DFT results

GGA-PBEsol gives the band of the torsion of OH bonded to Si (one mode per cell) at the reacting site before the step Hf-O-H* + GaMe3 → Hf-O-GaMe2* + CH4 (earlier: HfCl4 binds at O-H and loses Cl as HCl, then H2O replaces the grafted group's Cl with OH, releasing HCl (three times)) on low-cristobalite SiO2(101) (single-silanol coverage: 4.9 nm⁻²) (computational cell 1.6 nm² in area) (remark: not checked against measurements; rough, from few k-points) an in-plane IR intensity per cell (x + y) of 77 km/mol.